Simulation summary

Hf4N5Sc (space group I4/m, No. 87), wavelength: 633, thickness: 10 | r2SCAN | least plasma energy over polarisations 7.58 eV | energy of the lowest plasmon 3.11 eV | width of the clear window above the lowest plasmon 0.16 eV | reflectance at 633 nm 95 % | plasmonic quality −ε1/ε2 at 633 nm 9.29 | lightness L* 97